Formula; Space group; Method; Average Nb-site bond length (10 nearest neighbors) [angstrom]
ordered Ta0.5Nb0.5GeSi; C2/m; r²SCAN; 2.755